First-principles data

formula; symmetry; system; method; remark; result
rock-salt barium selenide; Fm-3m; point defect K_Ba; the study of a defect (r²SCAN, against HSE06's band edges, with one trapped carrier's self-interaction removed); -; E_f(defect) at EF = (EV + EC)/2 for the most favorable chemical potentials -0.11 eV
(110) lithium nitride surface; Pm-3n; -; r²SCAN; -; surface energy σ 0.04 J m⁻²
SrBON; R3c; -; DD-RSH-CAM; -; calculated band gap energy Eg from DD-RSH-CAM 5.91 eV
VMo; Pm-3m; -; r²SCAN; -; shear modulus G 66 GPa
Mg3B2N4; Ccce; -; r²SCAN; -; heat of formation -1.08 eV per atom
Mn2Co2PdSb2; P-4m2; -; r²SCAN; -; "shear modulus G 53 GPa; tensile modulus 138 GPa"
(101) chalcopyrite lithium aluminum telluride surface; -; against: water; band alignment (HSE06, as a correction to r²SCAN+rVV10); "from the mean of two faces 0.9 eV apart; about 0.3 eV less on a face of like energy"; height of the HSE06 conduction band edge above the water reduction level at pH 7 1.26 eV
CsGaGe4Se10; I-4; -; the study of doping limits (r²SCAN+rVV10, against HSE06's band edges); -; "p-type pinning level E_pin − E_VBM 1.48 eV; n-type Fermi-level limit below EC 1.07 eV; min(n-type doping limit below CBM, p-type doping limit above VBM) 1.07 eV"